Calculated properties

compound & symmetry & theory & result \\
\hline
C$_{22}$H$_{32}$NiO$_{4}$P$_{2}$S$_{4}$ & P-1, no. 2 & r²SCAN+rVV10 & V/N 10 A^3/atom \\
C$_{15}$H$_{17}$ClN$_{2}$O & P-1, no. 2 & DFT-HSE06 & calculated energy band gap 2.3 eV \\
Ho$_{6}$CoBi$_{2}$ & P-62m, no. 189 & r²SCAN+rVV10 & partial DOS of Ho 5d states at E$_{F}$ per eV and Ho atom 0.65; partial DOS of Co 3d states at E$_{F}$ per eV and Co atom 0.30; partial DOS of Bi 6s states at E$_{F}$ per eV and Bi atom 0.008; partial DOS of Bi 6p states at E$_{F}$ per eV and Bi atom 0.075 \\
La$_{8}$PSe$_{4}$S$_{3}$ & R-3m, no. 166 & r²SCAN+rVV10 & bare plasma frequency ω$_{pl}$ 3.49 eV; root-mean-square Fermi velocity 5.16 ×10⁵ m/s; ρλ 21.9 ×10⁻¹⁶ Ω m²; smallest principal plasma frequency 2.87 eV; ħω_p (max) 3.77 eV; figure of merit ρλ along the optimal transport axis 19.3 ×10⁻¹⁶ Ω m² \\
Ni$_{2}$Sc$_{3}$B$_{2}$N$_{3}$ & I4/mmm, no. 139 & DFT-r2SCAN & average net Bader charge per Ni atom -0.18 e; average net Bader charge per Sc atom 1.84 e; average net Bader charge per B atom 0.50 e; average net Bader charge per N atom -2.05 e \\
FrGa(SO$_{4}$)$_{2}$ & P-3, no. 147 & DFT-r2SCAN & electron density-of-states effective mass 0.54 m_e; effective density of states for electrons at T = 300 K 1e+19 cm^-3; energy distance from the lowest conduction band to the next 1.68 eV; effective mass of a hole (m*$_{h}$) 4.8 m_e; valence-band density-of-states effective mass 7.8 m_e; VB effective density of states at 300 K 5.5e+20 cm^-3 \\
AgZn$_{2}$In$_{2}$ & C2/c, no. 15 & DFT-r2SCAN & interband contribution to ε$_{2}$ at 3 eV 7.5; interband contribution to ε$_{2}$ at 5 eV 2.4 \\
AgNO$_{2}$ (silver nitrite) & C2, no. 5 & r²SCAN+rVV10 & bulk modulus 46 GPa \\
Cs$_{3}$AsO$_{3}$S & P2$_{1}$/m, no. 11 & DFT-HSE06 & calculated energy band gap 4.9 eV \\
Hf$_{2}$Au$_{2}$In & P4$_{2}$/mnm, no. 136 & DFT-r2SCAN & partial DOS of Hf 5d states at E$_{F}$ per eV and Hf atom 0.66; partial DOS of Au 5d states at E$_{F}$ per eV and Au atom 0.080; partial DOS of In 5s states at E$_{F}$ per eV and In atom 0.034; partial DOS of In 5p states at E$_{F}$ per eV and In atom 0.12 \\
(O$_{2}$)Zn$_{2}$F$_{6}$ & P2/c, no. 13 & DFT-HSE06 & magnitude of the largest O magnetic moment within atomic spheres 0.30 μB; magnitude of the largest F magnetic moment within atomic spheres 0.20 μB; magnitude of the largest Zn magnetic moment within atomic spheres 0.15 μB \\
ErBi$_{2}$O$_{4}$Br & P4/mmm, no. 123 & DFT-r2SCAN & stiffness matrix element C$_{11}$ 178 GPa; stiffness matrix element C$_{12}$ 95.7 GPa; stiffness matrix element C$_{13}$ 33.3 GPa; stiffness matrix element C$_{33}$ 85.7 GPa; stiffness matrix element C$_{44}$ 28.1 GPa; stiffness matrix element C$_{66}$ 92.0 GPa \\